Crystal, Symmetry, Theory, Result
BaSrHgSb2, Cmc21, r²SCAN+rVV10, shortest Hg–Sb bond length 2.89 Å; shortest Sr–Sb bond length 3.27 Å; shortest Ba–Sb bond length 3.44 Å
NH4CuPO4·H2O, Pmn21, r²SCAN+rVV10, shortest H–O bond length 0.98 Å; shortest N–H bond length 1.03 Å; shortest P–O bond length 1.54 Å; shortest Cu–O bond length 1.92 Å
Mn2Co4Ga2C, I4/mmm, DFT-r2SCAN, shortest Mn–C bond length 1.88 Å; shortest Co–C bond length 1.92 Å; shortest Co–Ga bond length 2.56 Å
Y2Ir2Al3, C2/m, DFT-r2SCAN, shortest Ir–Al bond length 2.54 Å; shortest Y–Ir bond length 2.95 Å
C13H11NS2, P-1, r²SCAN+rVV10, shortest C–H bond length 1.08 Å; nearest-neighbour spacing d(C–C) 1.21 Å; shortest C–N bond length 1.31 Å; shortest C–S bond length 1.75 Å
Cr13Mn3, Amm2, DFT-r2SCAN, nearest-neighbour spacing d(Cr–Cr) 2.57 Å; shortest Cr–Mn bond length 2.58 Å
HfTiMoPt, F-43m, DFT-r2SCAN, shortest Hf–Mo bond length 2.78 Å; shortest Hf–Pt bond length 2.78 Å; shortest Ti–Mo bond length 2.78 Å
RbK2AgF4, Cmcm, DFT-r2SCAN, shortest Ag–F bond length 2.28 Å; shortest K–F bond length 2.57 Å; shortest Rb–F bond length 2.83 Å